With r²SCAN+rVV10, we obtain for the reaction Si-Si + H2 → Si-H + H-Si of one molecule with one Si-Si bond in amorphous Si40C44H60 (SiC:H, [H] = 42 at.%) (at one representative 2.41 Å bond, attacked Si coordinated to 3 C and 1 Si, leaving Si coordinated to 3 C and 1 Si at 100°, 104° and 118° to that bond) (remark: the glass is a bond-switching model) a ΔZPE of reaction (vs. free molecule + bare glass) of 0.23 eV. Calculations on the etch step (*O)3HfF + HF(g) + H2O(g) → (*O)2HfF2···*OH + H2O(g) (HF adding across the Hf-O back bond, with H2O as the proton's relay; Hf in place of the reacting Si atom) on low-cristobalite SiO2(101) carrying 4.9 single silanol (≡Si–OH) sites per nm² (1.63 nm² supercell) with r²SCAN+rVV10 yield a ZPE correction to the reaction energy (separated reactants → separated products) of 0.11 eV.